cinnabar-type HgSe (space group P3121) by r²SCAN+rVV10 => density 8.89 g/cm³, energy above competing phases -168 meV/atom, cohesive energy 1.98 eV/atom [lab value: HgSe (F-43m): density 8.25 g/cm³ (300 K), cohesive energy 1.82 eV per atom (298 K)]
ZrO2 (space group P42/nmc) by vdW-DF3-opt2 => density 6.06 g/cm³, energy above competing phases 24 meV/atom [lab value: density 6.1 g/cm³ (tetragonal, high-temperature form)]
tetragonal Bi$_{2}$OS$_{2}$ (space group P4/nmm, tetragonal) by rev-vdW-DF2 => density 7.51 g/cm³, energy above competing phases -7 meV/atom
thortveitite (Sc2Si2O7) (space group C2/m) by r²SCAN+rVV10 => density 3.41 g/cm³, energy above competing phases -34 meV/atom, cohesive energy 6.95 eV/atom [lab value: density 3.3 g/cm³ (thortveitite)]
BaCu2Sb2 (space group P4/nmm) by DFT-r2SCAN => density 7.14 g/cm³, energy above competing phases -9 meV/atom, cohesive energy 3.53 eV/atom, states at Fermi level 0.32 per eV per atom
monoclinic CaNbO$_{3}$(OH) (space group Cm, monoclinic) by DFT-r2SCAN => density 3.69 g/cm³, energy above competing phases 38 meV/atom, cohesive energy 5.87 eV/atom
Hf1 Mg1 Rh2 (space group Fm-3m, no. 225) by DFT-PBEsol => density 10.86 g/cm³, states at Fermi level 0.24 per eV per atom
orthorhombic ScF$_{3}$ (space group Pnma, orthorhombic) by DFT-r2SCAN => density 3.98 g/cm³, cohesive energy 5.89 eV/atom [lab value: density 4 g/cm³ (ScF3(II), orthorhombic, X-ray density, metastable phase made at 100 kbar); ScF3 (Pm-3m): cohesive energy 5.86 eV per atom (heats of formation)]